Compound; Space group; Functional; E_f [eV atom⁻¹]; measured
β-lithium aluminide; #227; B3LYP; -0.33; formation enthalpy = -48.1 kJ/mol (298 K)
CsYHgSe3; Cmcm; MS2; -1.35; -